Task: estimate the r2SCAN+rVV10 result for the SiCl$_{2}$/α-Al$_{2}$O$_{3}$(0001) adsorption system, fluorinated surface with 15.3 bridging fluorine atoms/nm² (molecular adsorption, coverage 0.73 nm⁻²).
Answer: shortest nonbonded distance from adsorbate Cl to surface F 3.24 Å and largest change in Si-Cl bond length on adsorption 0.006 Å

Q: What does r2SCAN+rVV10 give for α-quartz SiO$_{2}$(0001) with 9.7 F per nm² and adsorbed SiCl$_{4}$ (molecular adsorption, coverage 0.70 nm⁻²)?
A: The shortest nonbonded distance from adsorbate Cl to surface F is 3.20 Å and the largest change in Si-Cl bond length on adsorption is 0.003 Å.